DFT results

BCaSn (#187) / r2SCAN / 450 nm reflectance: 41 % / 550 nm reflectance: 27 % / 633 nm reflectance: 28 % / 650 nm reflectance: 28 %